First-principles data

R-phase bismuth ferrite / DFT (PBE) / max. atomic spin moment ms 3.703 Bohr magnetons [measured: ordered moment 3.7 μB (perovskite, for Fe, neutron diffraction)]
EuGdO2 (11-20) surface [R3m], 7.7 Å film / DFT (PBE) / max. atomic spin moment ms 6.680 Bohr magnetons
CaMnO3 (calcium manganite) [Pnma], (100)-oriented surface, 8.0 Å film / r2SCAN meta-GGA (remark: not the ground state) / max. atomic spin moment ms 2.852 Bohr magnetons
Ga2PAs [Cm], neutral P vacancy, under -0.75% of biaxial strain in the (11-20) plane ({110} on the underlying cubic axes), 36-atom cell / r2SCANh / max. atomic spin moment ms 0.091 Bohr magnetons